DFT results

amorphous Ta$_{2}$O$_{5}$ with 4.7 OH/nm², HfCl4 adsorbed on a full inhibitor layer of acetic acid (bound by AcOH + OH* → C2H3O2* + H2O; 3.9 per nm²), less one molecule per cell,, A = 1.27 nm² per cell by transition-state theory on ωB97M-V//r2SCAN+rVV10 (remark: not checked against measurements; one patch of a glass that a learned potential made; the slab has a lower form; with estimated vibrations) => Arrhenius activation energy for molecular desorption (250 °C) 2.24 eV, 150 °C rate constant for desorption as the intact molecule, as log10(k/s⁻¹) -9.2, 250 °C rate constant for desorption as the intact molecule, as log10(k/s⁻¹) -4.1, 350 °C rate constant for desorption as the intact molecule, as log10(k/s⁻¹) -0.6
intermetallic AuAl (space group P2$_{1}$/m), Al_Au antisite paired with an Au interstitial, lowest-energy structure identified, lattice parameter β = 92° by PBEsol + dilute-defect thermodynamics with r2SCAN vibrations (remark: not checked against measurements) => lg c$_{d}$ at thermal equilibrium, 400 °C, stoichiometric material, c$_{d}$ per lattice site -13.3, log10 c$_{eq}$ (per lattice site) at 400 °C, Al-rich by 0.2 at.% -11.2, log10 c$_{eq}$ (per lattice site) at 400 °C, Au-rich by 0.2 at.% -15.4
the gas-phase dissociative ionization e⁻ + SnF4(C2H4) → SnF4 + C2H4⁺ + 2 e⁻ by ωB97M-V//ωB97X-D3(BJ) (remark: not checked against measurements) => thermochemical onset at 0 K 10.60 eV
splitting of surface-bound CHOH into surface-bound COH and one hydrogen adatom on the (001) face of beta-Mo$_{2}$N terminated by molybdenum and nitrogen by harmonic transition-state theory on optB88-vdW//rev-vdW-DF2 (remark: the same calculation in rev-vdW-DF2 missed its lab check on barriers; the program warned about an electronic state; only an estimate, as no saddle converged) => base-10 logarithm of the forward reaction rate constant in s⁻¹ at 200 °C 10.0, base-10 logarithm of the forward reaction rate constant in s⁻¹ at 300 °C 10.5, base-10 logarithm of the forward reaction rate constant in s⁻¹ at 400 °C 10.9
intermetallic Al$_{3}$Hf (space group I4/mmm), point defect $\mathrm{N_{Al}}$, D0_22-ordered, aluminum site at Wyckoff 2b by GGA-PBEsol (remark: not checked against measurements) => E$_{f}$ − E$_{f}$,min for N sites, Al-rich limit bounded by zero native defect formation energy 1.41 eV, E$_{f}$ − E$_{f}$,min for N sites, Hf-rich limit bounded by zero native defect formation energy 0.67 eV, formation energy relative to the most stable N site, at the midpoint of the chemical potential range 1.04 eV
thermal ALD Mo on Mo(110), pulse sequence Mo(CO)6 → O2 → CH3OH, doses: 10 Pa for 2 s then 100 Pa for 10 s then 100 Pa for 10 s, with 5 s purges by a mean-field microkinetic model on optB88-vdW//rev-vdW-DF2 (worse than guessing on published processes) (remark: this model missed its lab check; the model has no sink for the precursor's carbon, so any that stays limits growth; saturation is unsure, as dense layers rebuild the surface; unlimited, CVD-like growth from an endless supply of gas, with solid C favoured) => net growth per cycle (GPC) of Mo at 200 °C 520 atoms/nm², net growth per cycle (GPC) of Mo at 300 °C 46000 atoms/nm², net growth per cycle (GPC) of Mo at 400 °C 89000 atoms/nm²
Si-terminated bare CoSi$_{2}$(111) surface (outermost trilayer Si-Co-Si), surface Co atom (bonded to 7 Si, and to O of the adsorbate; 0.7 Å below the adsorbate-free surface's top heavy atom) beside intact adsorbed HCHO, θ = 0.91 nm⁻² by r2SCAN ΔSCF on r2SCAN+rVV10 geometries (remark: its lab check passed, but had no case like this; its calibration, in a metal, may not carry over) => Fermi-referenced Co 2p3/2 XPS binding energy calibrated to a single measured peak 778.15 eV
aqueous-phase [Hg(C$_{5}$H$_{7}$O$_{2}$)(H$_{2}$O)]+, linear, singlet, ligand bound by 1 C; ligand, in any protonation state: acetylacetonate by ωB97M-V/SMD//B3LYP-D4 with no outer waters => Wiberg bond order between mercury and the coordinating carbon of the ligand 0.68, Wiberg bond index between mercury and the aqua ligand 0.20
reactant complex (RC) of the oxidative addition PtCl2(CO)(g) + NH3(g) → PtH(NH2)Cl2(CO)(g), multiplicity = 1 by PBE0-D3(BJ)//ωB97X-D3(BJ) (remark: not checked against measurements) => 298 K enthalpy referenced to the isolated reactants -200.3 kJ mol⁻¹
theta-Al$_{2}$O$_{3}$, point defect $\mathrm{N_{O}}$, charge +2, spin 1/2, on the O site with 3 Al at a mean 1.83 Å, about C1 symmetry, nucleus: Al with 3 O at 1.72 to 1.75 Å and 1 N at 1.91 Å, 1.91 Å from the atom with the most spin by PBEsol on HSE06 geometries => ²⁷Al nuclear quadrupole coupling constant (NQCC) 8.76 MHz, spin density integrated over the atom's Voronoi cell 0.004 electrons
fluorite CaF$_{2}$, point defect $\mathrm{Al_{Ca}}$, chemical potentials referenced to the elemental phases by rev-vdW-DF2 with HSE06 band edges (remark: not checked against measurements) => formation energy ΔE$_{f}$ with the Fermi level at the center of the bandgap 2.24 eV, favored charge state for the Fermi level at the gap center 1 e
Sc,Nb-codoped polar orthorhombic Hf$_{0.5}$Zr$_{0.5}$O$_{2}$ (Pca2₁) with 12.5% Sc and 12.5% Nb on the cation sites, zero external stress, random alloy modelled by one Hf$_{12}$Zr$_{12}$Sc$_{4}$Nb$_{4}$O$_{64}$ SQS by r2SCAN+rVV10 => effective coordination number of Nb 6.4, mean bond length around Nb 2.040 Å, effective coordination number of O 3.3, mean bond length around O 2.120 Å
α-AlF$_{3}$(01$\bar{1}$2), 5c site, reaction Al* + 3 F* + HCOOH(g) → Al vacancy + AlF2(HCOO)(g) + HF(g) at a top Al atom (originally bonded to 5 F), surface area of 1.92 nm² per cell by r2SCAN+rVV10 (remark: this method missed its lab check on which materials etch) => energy of the overall reaction per atom removed 5.34 eV
β-Si$_{3}$N$_{4}$, point defect $\mathrm{V_{N}}$, on N bonded to 3 Si at 1.74 Å on average, magnetization 1 μB per cell at charge -2 and 0 μB per cell at charge -3 by HISS (remark: a lower electronic state was found; such values missed their lab check) => PL band width W(0 K) for hole capture by the -3 state 0.66 eV
low quartz (SiO$_{2}$), point defect $\mathrm{Pt_{i}}$, charge +1, spin 1/2, about C2 symmetry, nucleus: O with 2 Si at 1.67 Å and 1 Pt at 2.05 Å, 2.05 Å from the atom with the most spin, mean of 2 alike by HSE06 hybrid DFT => p-projected spin magnetization within the atom's PAW sphere 0.008 electrons
atomic F on hydroxylated m-HfO$_{2}$(001) (7.6 bridging OH/nm²), θ = 0.95 nm⁻² by r2SCAN+rVV10 (remark: a bond of the surface opens) => slab deformation energy 3.76 eV, adsorbate-surface interaction energy relative to the deformed fragments -6.50 eV, nonlocal dispersion contribution to the adsorption energy -0.09 eV, zero-point energy change upon adsorption (ΔZPE) 0.06 eV, highest-frequency harmonic mode of the adsorbate 423 1/cm
intermediate in the gas-phase ligand-exchange reaction Ga(CH$_{3}$)$_{3}$ + Al(C$_{2}$H$_{5}$)$_{3}$ → Ga(C$_{2}$H$_{5}$)(CH$_{3}$)$_{2}$ + Al(C$_{2}$H$_{5}$)$_{2}$(CH$_{3}$), 2S+1 = 1, both reactant-side and product-side bonds present by r2SCAN-D4//ωB97X-D3(BJ) (remark: not checked against measurements) => 298 K enthalpy referenced to the isolated reactants -74.2 kJ mol⁻¹
adlayer of NH on the Al-terminated (110) surface of Al$_{3}$Ta, in-plane cell area 1.4 nm² by optB88-vdW//rev-vdW-DF2 (remark: not checked against measurements; the surface itself rearranges; lies above a mixture of thinner and denser layers in rev-vdW-DF2) => average formation energy per adsorbed species at 8.6 per square nanometre, relative to NH$_{3}$ and H$_{2}$ in the gas phase -0.80 eV
InGaZnO$_{4}$ in the amorphous phase, Zn atom (neighbours O at 1.94, 1.96 and 2.08 Å; H at 1.58 Å; nearest metal Zn at 3.02 Å; 1.58 Å from the defect) at interstitial H (charge -1; as H on metal; nearest metals Zn at 1.6 Å, Zn at 1.7 Å, Zn at 3.0 Å, Ga at 3.1 Å and Zn at 3.2 Å) by r2SCAN ΔSCF (remark: not checked against measurements; a learned potential made the glass; usually not the lowest form at this charge; without the cell's charged background, about 0.2 eV higher per unit of positive charge) => Zn 2p core-level shift (CLS) from the mean Zn binding energy in the pristine film -0.23 eV
the gas-phase dissociation AlH2(OSiH3)⁻ → AlH2 + SiH3O⁻ by ωB97M-V//ωB97X-D3(BJ) (remark: not checked against measurements) => energy of dissociation at 0 K 2.91 eV
cubic BAs, point defect $\mathrm{F_{As}}$, charge q = 0, with off-site relaxation of F by PBEsol (partly with r2SCAN force constants) + T-matrix and Boltzmann transport (remark: the same calculation in r2SCAN missed its lab check; rough, as it's largely extrapolated to long waves; from a small supercell, whose images affect the defect strongly) => lattice thermal conductivity (LTC) with 1 × 10^21 defects/cm^3 at T = 300 K 32.5 W/m-K
S⁻ production by DEA to gas-phase ZrS$_{2}$ with ZrS as the neutral fragment by ωB97M-V//ωB97X-D3(BJ) (remark: not checked against measurements; a ground state's spin is unsure; spin-contaminated) => thermochemical onset at 0 K 2.89 eV
β1-Cu$_{3}$Al (space group Fm$\bar{3}$m), relaxed using the r2SCAN functional by PBEsol + Boltzmann transport with a constant mean free path (remark: not checked against measurements; the lattice has imaginary phonons at 295 K in one or more functionals) => [ρ(B) − ρ(0)]/ρ(0) (orbital, B ⊥ J, mean of three axes, Bλ = 100 T nm) 0.74 %, [ρ(B) − ρ(0)]/ρ(0) (orbital, B ⊥ J, mean of three axes, Bλ = 1000 T nm) 17 %, longitudinal Lorentz-force magnetoresistance Δρ/ρ$_{0}$ (three-axis mean, B × mean free path = 100 T nm) 0.27 %, longitudinal Lorentz-force magnetoresistance Δρ/ρ$_{0}$ (three-axis mean, B × mean free path = 1000 T nm) 7.8 %
Ti(NH2)(HI)I3 adsorbed on N/Ti-terminated TiN(100) by rev-vdW-DF2 (remark: this method missed its lab check; a pose with a barely broken bond is lower; some starts fell apart, so it may be short-lived) => reaction energy to form it from solid titanium and gaseous HI, NH$_{3}$ and H$_{2}$ -6.94 eV
Ga$_{2}$O$_{3}$ glass, one H2 molecule, at the migration bottleneck of one glass model, inside a ring with 5 Ga and 5 O members, centred 1.68 Å from the nearest atom before gas insertion, tightest contact 1.93 Å from guest H to host O by r2SCAN+rVV10 (remark: a learned potential made the glass; bonds of the glass change; for the intact gas, which may also react with the glass) => distance covered in the barrier-crossing hop 2.6 Å, maximum net displacement of a glass atom in the jump over the barrier 0.9 Å, barrier height of that single hop above the higher of its two minima, at coarser numerical settings 0.18 eV, diffusion barrier of that individual hop from its more stable site, with coarser settings 0.73 eV
otherwise clean Si0.5Ge0.5(001)-2×1, strained to the lattice of Si (−2.0%), reaction GeH2* → GeH* + H* (decomposition of an adsorbed fragment; the group's H moves to a surface Si atom that is two bonds from its site) bridging the two atoms of one dimer (Si and Si), 2.36 nm² cell by HSE06-D3(BJ)//r2SCAN+rVV10 (remark: r2SCAN+rVV10 missed its lab check on barriers; one random arrangement of the alloy) => barrier height 0.98 eV, E$_{a}$,rev 1.03 eV
polar orthorhombic (Pca21) ZrO$_{2}$ with Gd on 6.25% of the cation sites and compensating vacancies on 1.56% of the O sites, (111) thin film, +1% epitaxial strain, one Zr$_{30}$Gd$_{2}$O$_{63}$ SQS supercell, lowest unconstrained path found for ferroelectric switching of 32 f.u. by HSE06 on r2SCAN+rVV10 geometries (remark: 4f levels left out) => computed E$_{gap}$ (at the transition state) 5.39 eV
amorphous 1:1:4 indium-gallium-zinc oxide, Ga atom (neighbours O at 1.80, 1.80, 1.82 and 1.92 Å; nearest metal Zn at 2.91 Å; 2.46 Å from the defect) at interstitial H (charge +1; as a hydroxyl; nearest metals Ga at 2.5 Å, Zn at 2.5 Å, Zn at 2.5 Å, Zn at 2.6 Å and Zn at 2.9 Å) by r2SCAN ΔSCF (remark: not checked against measurements; a learned potential made the glass; without the cell's charged background, about 0.2 eV higher per unit of positive charge) => Ga 2p core-level shift (CLS) from the mean Ga binding energy in the pristine film 0.11 eV
bare W(110) slab, reaction [C5H7O2]* + MoOCl4 → Cl* + [C5H7O2]MoOCl3* at a full inhibitor layer of acetylacetone (enol) (bound by Hacac → C5H7O2* + ½ H2; 2.7 per nm²), A = 1.48 nm² per cell by r2SCAN+rVV10 (remark: not checked against measurements; other bonds change too) => reaction energy with the products still adsorbed, referenced to the separated reactants -1.58 eV
gaseous Mg(NEt2)(OH), name: (diethylamido)(hydroxo)magnesium by binary-encounter-Bethe (BEB) theory on Hartree-Fock orbitals with an ωB97M-V threshold (remark: not checked against measurements) => total electron ionization (EI) cross-section maximum 17.5 Å², electron energy at the ionization cross section maximum 75 eV
HfCl$_{4}$ on clean monoclinic ZrO$_{2}$(001), coverage 0.93 × 10¹⁴ cm⁻², molecular state by r2SCAN+rVV10 (remark: partly dissociated, with a bond stretched by over 18%; the surface is metastable, as it has a lower form; a bond of the surface opens) => slab deformation energy 2.56 eV, adsorbate preparation energy 3.16 eV, adsorbate-surface interaction energy relative to the deformed fragments -10.01 eV, nonlocal dispersion contribution to the adsorption energy -0.65 eV, zero-point energy change upon adsorption (ΔZPE) 0.04 eV, highest-frequency harmonic mode of the adsorbate 373 1/cm
SiCl$_{3}$OCH(CH$_{3}$)$_{2}$ on the Si/Ti-terminated (0001) surface of Ti$_{5}$Si$_{3}$ by rev-vdW-DF2 (remark: this method missed its lab check on binding energies; the program warned about an electronic state; some starts fell apart, so it may be short-lived) => G$_{ads}$ (harmonic), 10 Pa, 200 °C -1.18 eV, G$_{ads}$ (harmonic), 10 Pa, 300 °C -0.90 eV, G$_{ads}$ (harmonic), 10 Pa, 400 °C -0.63 eV